formula, space group, functional, result
CaSnO3 (calcium stannate), R-3c, r²SCAN shifted to the HSE06 gap, onset of direct absorption at 1 per μm 4.33 eV; calculated onset above band gap 0.25 eV; onset of direct absorption at 10 per μm 4.97 eV; direct absorption at 589 nm 0.00 per μm; efficiency of an ideal solar cell 0.5 μm thick by direct absorption 0.0 %
Pd2PtAg5, Pbam, r2SCAN, reflectance (450 nm) 50 %; reflectance (550 nm) 55 %; reflectance (633 nm) 60 %; reflectance (650 nm) 61 %
C10H20CdN10O10, P-1, r²SCAN+rVV10 shifted to the HSE06 gap, onset of direct absorption at 1 per μm 4.46 eV; calculated onset above band gap 0.04 eV; onset of direct absorption at 10 per μm 4.61 eV; direct absorption at 589 nm 0.00 per μm; efficiency of an ideal solar cell 0.5 μm thick by direct absorption 0.0 %
TlAgMnCl4, P2_1/m, r²SCAN+U+rVV10, net magnetic moment 0.00 μB per atom